## low quartz (silica), gold in an interstitial position
r²SCAN results
remark: this charge state isn't settled
distance from the Au atom to its nearest neighbour, Si (charge -2): 2.46 Å